Crystal & Symmetry & System & Method & Remark & Result \\
\hline
TaNi$_{5}$ & P$\bar{6}$2m, No. 189 & on the lattice of VNi5 & r2SCAN & - & avg. NN distance r$_{NN}$ 2.429 Å; average Ta-site bond length (12 nearest neighbors) 2.502 Å \\
dimolybdenum nitride & P6$_{3}$/mmc, No. 194 & - & LDA & - & near-Fermi-level density of states (DOS, window half-width ≈ 0.2 eV) 0.837 states/eV per atom \\
Zr2Nb2VN5 & P3m1 & - & PBEsol & - & electrical resistivity at 300 K 30.3 μΩ cm \\
HgCd3SeTe3 & R3m & - & SevenNet-0 (machine-learned potential) & - & lowest Γ-point phonon frequency excluding acoustic modes (imaginary reported as negative) 19.08 1/cm \\
Sb6S3Se2Te4 & Cm & at 1.5 GPa & HISS+SOC & - & theoretical minimum direct band gap 0.288 eV \\
LiAgGa$_{2}$Te$_{4}$ & I$\bar{4}$, No. 82 & - & HSE06 & - & volume per atom 30.4 Å³ per atom \\
CrRh$_{2}$ & P6$_{3}$/mmc, No. 194 & - & LDA & - & formation enthalpy -0.11 eV per atom \\
BiSb$_{3}$Te$_{6}$ & Cm, No. 8 & - & PET-OMAD-S+D3(BJ) (machine-learned potential) & - & formation enthalpy -0.11 eV per atom \\
Ti$_{3}$Pt$_{3}$PbSi$_{2}$ & Imm2, No. 44 & - & PET-OMat-S (machine-learned potential) & without LO-TO splitting & highest phonon wavenumber at q = 0 (without LO–TO splitting) 341 1/cm \\
GaIn$_{3}$As$_{4}$ & P$\bar{3}$m1, No. 164 & +3% shear strain between [1-100] and [0001] & PBEsol & doubtful & near-Fermi-level density of states (DOS, window half-width ≈ 0.2 eV) 0.417 states/eV per atom \\
lead sesquioxide & P2$_{1}$/c, No. 14 & +3% uniaxial strain along [100] & HSE06 & - & theoretical electronic band gap 1.96 eV \\
Ag$_{2}$Cu$_{2}$TiSe$_{4}$ & I$\bar{4}$2m, No. 121 & - & r2SCAN & - & volume per atom 22.4 Å³ per atom \\
1T-vanadium diselenide & P$\bar{3}$m1, No. 164 & +4.5% shear strain between [1-100] and [11-20] & r2SCAN+D3(BJ) & without LO-TO splitting & highest phonon wavenumber at q = 0 (without LO–TO splitting) 314 1/cm \\
NaLiCuPS4 & I-4 & +0.8% biaxial strain in the (001) plane & HISS & - & theoretical minimum direct band gap 3.730 eV \\
trigonal barium disilicide & P$\bar{3}$m1, No. 164 & - & r2SCAN-L & - & near-Fermi-level density of states (DOS, window half-width ≈ 0.4 eV) 0.282 states/eV per atom \\
Ta2TiFe3Co3Si3 & Imm2 & - & rVV10 & - & near-Fermi-level density of states (DOS, window half-width ≈ 0.4 eV) 0.427 states/eV per atom; spin polarization ratio near the Fermi energy 75.84 %; largest local spin magnetic moment μ$_{spin}$ 0.916 Bohr magnetons \\